With transition-state theory on RPBE with r2SCAN+rVV10's prefactor, we obtain for a single adatom of Co on Cu(111) with one quarter of its top-layer sites taken by Si (remark: not checked against measurements; the added element's arrangement is assumed; the prefactor is assumed, and may be tenfold off) a surface exchange rate per path for the adatom at 25 °C of 1.2 s⁻¹, a surface exchange rate per path for the adatom at 100 °C of 380 s⁻¹, a surface exchange rate per path for the adatom at 250 °C of 260000 s⁻¹ and a surface exchange rate per path for the adatom at 400 °C of 9.7e+06 s⁻¹.

With r2SCAN, we obtain for Si on Hf's site in HfZrO4 (space group P21) (an ordered alloy) a nearest-neighbour distance dNN of Si (neighbour: O), charge 0 of 1.76 Å, a Si dopant offset from the lattice site at q = 0 of 0.28 Å, a nearest-neighbour distance dNN of Si (neighbour: O), charge -1 of 1.69 Å, a Si dopant offset from the lattice site at q = -1 of 0.57 Å, a nearest-neighbour distance dNN of Si (neighbour: O), charge -2 of 1.76 Å and a Si dopant offset from the lattice site at q = -2 of 0.50 Å.

Calculations on (Sc_Al, V_N) defect pair at the 180° domain wall parallel to (21-30) in hexagonal wurtzite AlN (IDB* structure, kink-kink separation 2.5 cells, kink-mediated wall motion using the existing kinks, charge q = +1, defect at (0.333, 0.667, 0) + (-0.333, 0.333, 0) in nonpolar-parent fractional coordinates, areal density 1/(82 Å²) on the wall) with r2SCAN on r2SCAN+rVV10 geometries (remark: not checked against measurements; uncorrected for its images' field, which can attract the wall) yield a maximum cumulative energy rise as the domain wall passes the defect, easier direction of 1.390 eV and an Ea for domain-wall motion past the defect (overall, hard direction) of 1.404 eV.

Calculations on monoclinic (P21/c) ZrO2 with Gd on 6.25% of the cation sites and compensating vacancies on 1.56% of the O sites (clamped to the polar phase's (001) plane at +2% biaxial strain, in its own lowest orientation, one quasi-random Zr30Gd2O63 cell) with r2SCAN (remark: not checked against measurements) yield a direction-averaged clamped-strain static permittivity of 19.9, a static relative permittivity perpendicular to the film, strain fixed, long and twofold axes in-plane of 22.2, a mean optical dielectric constant of 4.76, a lowest principal static dielectric constant at constant strain of 17.1, an ε2^S (static, ε1^S ≤ ε2^S ≤ ε3^S, principal values) of 20.3 and a largest principal static εr at constant strain of 22.2.

Calculations on gaseous PO (name: phosphorus monoxide) with ωB97M-V without VV10//ωB97X-D3(BJ) yield a dipole moment μ of 2.10 D.

Calculations on the gas-phase dissociative electron attachment e⁻ + Ti(NEt2)2 → Ti(NEt2)⁻ + NEt2 with ωB97M-V//ωB97X-D3(BJ) (remark: not checked against measurements) yield an Eth (thermochemical, 0 K) of 2.73 eV.

With RPBE//rev-vdW-DF2, we obtain for the reaction 12 IrSi(s) + Si3H8(g) → 3 Ir4Si5(s) + 4 H2(g) (remark: not checked against measurements) an electronic energy of reaction of -1.79 eV, a reaction free energy at 200 °C with each gas at 1 bar of -2.93 eV, a reaction free energy at 300 °C with each gas at 1 bar of -3.14 eV and a reaction free energy at 400 °C with each gas at 1 bar of -3.35 eV.

With r2SCAN, we obtain for Ag migration by the vacancy mechanism in TiN (space group Fm-3m) (on Ti's site, paired with a vacancy of Ti) (remark: not checked against measurements) a binding energy of the solute–vacancy pair (positive values mean binding) of 0.00 eV.

Calculations on an O atom (neighbours Zn at 1.92 Å (which has 4 O), Zn at 2.02 Å (4 O), In at 2.13 Å (6 O), Zn at 2.45 Å (5 O); 2.28 Å from the defect) at an O vacancy (charge 0; the missing O was bonded to 1 In and 3 Zn; nearest metals In at 1.5 Å, Zn at 1.7 Å, Zn at 2.4 Å, Zn at 2.4 Å and In at 3.4 Å) in amorphous In-Zn oxide (In:Zn = 1:1) with r2SCAN (remark: not checked against measurements; a learned potential made the glass; with the core hole its sign may differ) yield an initial-state contribution to the O 1s binding energy shift from the average over O atoms in the defect-free film of -0.18 eV and an initial-state O 1s core-level binding energy shift relative to the same atom in the defect-free structure of 0.46 eV.

With optB88-vdW//rev-vdW-DF2, we obtain for the reaction AlH2(EtCp)* → AlH(EtCp)* + H* on Al/Ni-terminated NiAl(110) (remark: the same calculation in rev-vdW-DF2 missed its lab check; no saddle, as the path falls straight to the products) an E_max(proposed path) − E(adsorbed reactant) of 0.05 eV and a barrier along the proposed path, relative to the gas-phase reactant of -2.12 eV.

Calculations on single Ni atom on freestanding monolayer 1H-WS2 with one W and its six coordinating S atoms removed with rev-vdW-DF2 on r2SCAN+rVV10 geometries (remark: the same calculation in r2SCAN+rVV10 missed its lab check; the empty opening is metastable) yield a binding energy at the global-minimum site with respect to the free atom, positive if bound of 5.99 eV and an energy at the most stable site relative to an adatom on the pristine sheet of -2.82 eV.

With r2SCAN+rVV10, we obtain for monoclinic (P21/c) HfO2 with Sc on 6.25% of the cation sites and compensating vacancies on 1.56% of the O sites (clamped to the polar phase's (001) plane at -3% biaxial strain, in its own lowest orientation, one quasi-random Hf30Sc2O63 cell) (remark: not checked against measurements) a pseudocubic short-axis length of 4.868 Å, a median of the three pseudocubic lattice parameters of 5.067 Å and a longest pseudocubic lattice parameter of 5.378 Å.

Calculations on charge-compensated Ga-doped tetragonal HfO2 (P42/nmc) with Ga on 18.8% of cation sites and vacancies on 4.69% of O sites (no applied stress, one SQS realization with cell contents Hf26Ga6O61) with r2SCAN (remark: the same calculation in r2SCAN+rVV10 missed its lab check; the tetragonal cell is distorted, and is tetragonal only on average) yield a ΔE relative to the polar Pca2_1 phase of -45.3 meV per formula unit.

Calculations on Cl atom transfer from adsorbed AlH(CH3)Cl to the Al-terminated Al3Ti(110) surface, leaving AlH(CH3)* with RPBE//rev-vdW-DF2 yield an ETS − EIS, with the adsorbed reactant as initial state of 0.20 eV and an Ea,app (from the gas-phase reactant) of -0.93 eV.

Calculations on bis(ethylcyclopentadienyl)ruthenium adsorbed on a full inhibitor layer of CF3COOH (bound by CF3COOH + OH* → C2O2F3* + H2O; 3.4 per nm²) on amorphous SiO2 with 4.1 OH per nm² (1.45 nm² cell, gas at 10 Pa) with transition-state theory on rev-vdW-DF2//r2SCAN+rVV10 (remark: not checked against measurements; crowded by its periodic images; one patch of a glass that a learned potential made; the slab has a lower form; with estimated vibrations) yield a log10 θeq of the intact molecule at 250 °C, neglecting reactions of -9.2.

Calculations on ZrO2:Ce (Pca2₁, Ce on 6.25% of cation sites) (no applied stress, one SQS realization with cell contents Zr30Ce2O64) with r2SCAN+rVV10 yield a unit-cell edge length a of 5.289 Å, a b of 5.088 Å and a c-axis lattice constant of 5.110 Å.

Calculations on an O atom (neighbours Ga at 1.87 Å (which has 5 O), Ga at 1.91 Å (4 O), In at 2.19 Å (5 O), In at 2.38 Å (6 O)) in amorphous InGaZnO4 (pristine, quenched model 3, 1 eV broadening, energies calibrated against the measured ZnO peak) with LAK with a full core hole on r2SCAN geometries (remark: not checked against measurements; a learned potential made the glass) yield an absolute height of the 1st of 3 peaks in the oxygen K-edge absorption spectrum of 1.12 Mb, an oxygen K-edge photoabsorption cross section at peak 2 of 3 of 0.89 Mb and a peak absorption cross section σ_peak at the oxygen K edge (3rd peak out of 3) of 0.62 Mb.

Calculations on In on Si's site with added H near the interface of HfO2/SiO2 on Si0.75Ge0.25(001) strained to Si (Si0.75Ge0.25 side, 3.0 Å from interface 1, i.e. the upper (001) face of Si0.75Ge0.25 meeting SiO2) with HISS (remark: one site in one model; not checked against measurements) yield an E_pass (vs. H2 molecules, EF at Si0.75Ge0.25 midgap, exothermic if negative) of 0.31 eV.

With RPBE//rev-vdW-DF2, we obtain for the surface reaction MoI4_ads + H_ads → MoI3_ads + HI_ads on Si-terminated Mo3Si(110) (remark: the barrier may be too low, as DFT didn't follow the whole path) a transition-state energy relative to the separately adsorbed reactants of 1.23 eV.

Calculations on a loss peak (mostly the O-H stretch of OH bonded to two Zr; the higher in wavenumber of 2 such) in the infrared difference spectrum (after less before, reacting groups only, field normal to the surface, 20 cm-1 line width) of the step O-H* + MoO2Cl2 → O-MoO2Cl* + HCl on hydroxylated m-ZrO2(-111) surface at a bridging OH coverage of 4.5 nm⁻² (slab model with a cell area of 1.3 nm²) with r2SCAN+rVV10 (remark: such values missed their lab check in r2SCAN+rVV10; the product may have lower forms) yield an ω_harm of 3775 cm⁻¹.

With ωB97M-V//ωB97X-D3(BJ), we obtain for the gas-phase dissociation MoOCl(OiPr) → MoOCl + OiPr (remark: not checked against measurements) a dissociation energy at 0 K of 4.19 eV.

Calculations on the reaction RhO(Cp)* → RhO* + (Cp)* on Rh(111) with rev-vdW-DF2 (remark: this method puts whole depositions too far uphill) yield a surface reaction energy ΔE, each adsorbate in its own cell of 0.07 eV.

Calculations on gaseous TiF3(NMe3) (name: trifluoro(trimethylamine)titanium) with ωB97M-V//ωB97X-D3(BJ) (remark: not checked against measurements) yield an adiabatic ionisation potential (AIP) of 6.82 eV.

With harmonic transition-state theory on RPBE//rev-vdW-DF2, we obtain for CH2CC* → CH2* + C2* on Mo(111) a decadic logarithm of the forward rate coefficient in s⁻¹ at 200 °C of 3.6, a decadic logarithm of the forward rate coefficient in s⁻¹ at 300 °C of 5.2, a decadic logarithm of the forward rate coefficient in s⁻¹ at 400 °C of 6.4 and a log10 kb (s⁻¹ per site, unit coverages) at 300 °C of 3.9.

With rev-vdW-DF2, we obtain for the reaction 4 [Al(N(CH3)2)3]2(g) + RuCl2(CO)3(g) → RuAl6(s) + 2 AlCl(g) + 12 HN(CH3)2(g) + 12 CH3NCH2(g) + 3 CO(g) (remark: this method missed its lab check, putting depositions too far uphill) an electronic energy of reaction of 28.57 eV, a reaction free energy at 200 °C with each gas at 1 bar of 7.73 eV, a reaction free energy at 300 °C with each gas at 1 bar of 3.74 eV and a reaction free energy at 400 °C with each gas at 1 bar of -0.22 eV.

Calculations on the gas-phase reaction Se(NMe2)2 → SeH(NMe2) + MeN=CH2 with ωB97M(2)//PBE0-D3(BJ) (remark: not checked against measurements) yield an enthalpy of activation at 298 K (one step) of 205.7 kJ/mol.

With r2SCAN, we obtain for w-ZnO with 4.17% Ge and 4.17% compensating vacancies on the cation sublattice (no applied stress, one SQS realization with cell contents Zn44Ge2O48) (remark: not checked against measurements) a static dielectric constant perpendicular to c at fixed strain of 8.93 and a static dielectric constant along c at fixed strain of 10.44.

Calculations on the band of the bend of NH bonded to two Si (mixed with the antisymmetric Si-N stretch of NH bonded to two Si; the 2nd highest in wavenumber of 3 such; one mode per cell) at the reacting site after the step Mo(CO)6 → Mo(CO)5* + CO on (0001) surface of β-Si3N4 bearing 6.0 NH2 and 6.0 NH per square nanometer (slab model with a cell area of 1.5 nm²) with r2SCAN+rVV10 (remark: such values missed their lab check in r2SCAN+rVV10; the product may have lower forms) yield an ω_harm of 1151 cm⁻¹ and a vibrational wavenumber in the harmonic approximation with hydrogen exchanged for deuterium of 1005 cm⁻¹.

With RPBE-D3//r2SCAN+rVV10, we obtain for acetylacetone (enol) adsorbed on hydroxylated monoclinic HfO2(-111), with 2.3 terminal OH and 2.3 bridging OH per nm² (coverage 0.76 per nm², reacted: split into C5H7O2 (on Hf) and H (on O), 1 O-H bond opened) (remark: not checked against measurements; other products may be lower) an adsorption energy with surface reaction, referenced to the gas-phase molecule (exothermic negative) of -1.51 eV.

With scalar-relativistic CCSD(T), we obtain for the isolated neutral Rb–Bi diatomic system (lowest electronic state found, relative to the separated-atom limit) (remark: not checked against measurements) an interaction energy at a separation of 1 Å of 290.7 eV.

With transition-state theory on r2SCAN+rVV10, we obtain for dicarbonyl(cyclopentadienyl)cobalt adsorbed on a full inhibitor layer of acetylacetone (enol) (bound by Hacac → C5H7O2* + ½ H2; 2.5 per nm²) on clean (0001) surface of ruthenium (1.57 nm² periodic slab model) (remark: not checked against measurements; it binds more strongly between the inhibitors; rates may be too high at low temperature; with estimated vibrations) an Ea(molecular desorption, 250 °C) in the Arrhenius rate law of 0.63 eV, a log10 of the attempt frequency for molecular desorption in s⁻¹ at 250 °C of 17.2, a log10 k_des (k_des in s⁻¹) for desorption of the intact molecule at 150 °C of 9.6, a log10 k_des (k_des in s⁻¹) for desorption of the intact molecule at 250 °C of 11.1 and a log10 k_des (k_des in s⁻¹) for desorption of the intact molecule at 350 °C of 12.0.

With PBEsol, we obtain for B2 ScZn (space group Pm-3m) (DFT-r2SCAN optimised crystal structure) a specific Sharvin conductance, (001) plane of 0.681 ×10¹⁵ S/m², a specific Sharvin conductance, (110) plane of 0.748 ×10¹⁵ S/m² and a specific Sharvin conductance, (111) plane of 0.744 ×10¹⁵ S/m².